α-Ga2O3, C_O center, q = -1, S = 1/2, n_def = 1 × 10²⁰ cm⁻³, T = 300 K, RTA solution, no scattering by free electrons or holes by HSE06 (partly with r²SCAN force constants) + T-matrix and Boltzmann transport (remark: the same calculation in r2SCAN missed its lab check on dopants that give free carriers; the defect's scattering is probably a little low; leaves out scattering by the defect's spin or reorientation; the change in the bonds probably reaches beyond the atoms calculated) => phonon frequency (below which 50% of the heat is carried) 2.5 THz, phonon mean free path (below which 50% of the heat is carried) 58 nm